intermetallic RuCo2NiAl2 (space group P3m1) / PET-OMat-S (machine-learned potential) / Hill-averaged shear modulus GH: 81.72 GPa / polycrystalline Young's modulus (Hill): 213.3 GPa / C11: 335.3 GPa / C12: 127.7 GPa / C13: 87.43 GPa / C33: 366.4 GPa
gadolinium manganese iridium arsenide (Gd2MnIr4As3) (space group P-4m2) / MACE-MPA-0 (machine-learned potential) / Hill-averaged shear modulus GH: 42.52 GPa / polycrystalline Young's modulus (Hill): 116.6 GPa / C11: 213.4 GPa / C12: 110.8 GPa / C13: 131.2 GPa / C33: 188.5 GPa
NiAuSn6 (space group R-3) / SevenNet-0 (machine-learned potential) / Hill-averaged shear modulus GH: 6.24 GPa / polycrystalline Young's modulus (Hill): 18.07 GPa / C11: 73.65 GPa / C12: 57.42 GPa / C13: 50.34 GPa / C33: 61.53 GPa
intermetallic Sr2CoPd3Ga4 (space group P-4m2) / PET-OMat-S (machine-learned potential) (remark: doubtful: it relaxed to a cell whose proportions differ from the given one's by over 8%) / Hill-averaged shear modulus GH: 23.55 GPa / polycrystalline Young's modulus (Hill): 63.86 GPa / C11: 104.5 GPa / C12: 47.74 GPa / C13: 66.48 GPa / C33: 95.56 GPa
Ir3Cu5 (space group P4mm) / SevenNet-l3i5 (machine-learned potential) / Hill-averaged shear modulus GH: 55.38 GPa / polycrystalline Young's modulus (Hill): 149.2 GPa / C11: 218.5 GPa / C12: 165.1 GPa / C13: 140.2 GPa / C33: 167.6 GPa
wurtzite-derived Mg2PN3 / DFT-PBEsol / Hill-averaged shear modulus GH: 87.39 GPa / polycrystalline Young's modulus (Hill): 221.1 GPa / Hill-averaged Poisson ratio: 0.265 / polycrystalline longitudinal elastic wave velocity vl: 9.369 km/s / isotropic aggregate VS: 5.297 km/s
PbGe2Si5 (space group Pmm2) / DFT-PBEsol / Hill-averaged shear modulus GH: 44.92 GPa / polycrystalline Young's modulus (Hill): 111.9 GPa / Hill-averaged Poisson ratio: 0.246 / polycrystalline longitudinal elastic wave velocity vl: 5.436 km/s / isotropic aggregate VS: 3.156 km/s / elastic Debye temperature θD: 368.3 K
intermetallic Zr2FeAl3 (space group P63/mmc) / DFT-r2SCAN (remark: not the ground state; doubtful) / Hill-averaged shear modulus GH: 86.73 GPa / polycrystalline Young's modulus (Hill): 210.2 GPa / C11: 235.7 GPa / C12: 66.74 GPa / C13: 60.95 GPa / C33: 246.1 GPa
BiOF (space group R-3m) / DFT-PBEsol / Hill-averaged shear modulus GH: 36.56 GPa / polycrystalline Young's modulus (Hill): 95.46 GPa / C11: 152.9 GPa / C12: 67.76 GPa / C13: 54.06 GPa
IrPtNi2Al4 (space group I4mm) / MACE-MPA-0 (machine-learned potential) / Hill-averaged shear modulus GH: 49.80 GPa / polycrystalline Young's modulus (Hill): 137.4 GPa / C11: 289.0 GPa / C12: 102.7 GPa / C13: 181.9 GPa / C33: 196.8 GPa
intermetallic FeIr3 (space group Pm-3m) / PET-OMat-S (machine-learned potential) (remark: not the ground state) / Hill-averaged shear modulus GH: 160.0 GPa / polycrystalline Young's modulus (Hill): 354.1 GPa / C11: 300.7 GPa / C12: 74.70 GPa / C44: 201.9 GPa / Hill-averaged Poisson ratio: 0.107
zinc manganese oxide (Zn2MnO3) (space group P-3m1) / PET-OMat-S (machine-learned potential) / Hill-averaged shear modulus GH: 53.61 GPa / polycrystalline Young's modulus (Hill): 144.4 GPa / C11: 244.6 GPa / C12: 125.2 GPa / C13: 105.4 GPa / C33: 256.5 GPa
zirconium chromium aluminum carbide (ZrCr3Al2C2) (space group P3m1) / PET-OMat-S (machine-learned potential) / Hill-averaged shear modulus GH: 96.41 GPa / polycrystalline Young's modulus (Hill): 233.8 GPa / C11: 241.5 GPa / C12: 53.40 GPa / C13: 94.56 GPa / C33: 260.9 GPa
intermetallic TiMo2 (space group Fd-3m) / MACE-MPA-0 (machine-learned potential) / Hill-averaged shear modulus GH: 72.16 GPa / polycrystalline Young's modulus (Hill): 193.9 GPa / C11: 278.4 GPa / C12: 171.6 GPa / C44: 88.28 GPa / Hill-averaged Poisson ratio: 0.344
Al5N3O3 (space group Pmm2) / SevenNet-l3i5 (machine-learned potential) / Hill-averaged shear modulus GH: 65.39 GPa / polycrystalline Young's modulus (Hill): 167.9 GPa / Hill-averaged Poisson ratio: 0.284 / polycrystalline longitudinal elastic wave velocity vl: 8.598 km/s / isotropic aggregate VS: 4.721 km/s / elastic Debye temperature θD: 692.7 K
Xe (space group P63/mmc) / r²SCAN+D3(BJ) / Hill-averaged shear modulus GH: 1.86 GPa / polycrystalline Young's modulus (Hill): 4.62 GPa / energy relative to the face-centred cubic (fcc) structure: -0.01 meV per atom / Hill-averaged Poisson ratio: 0.241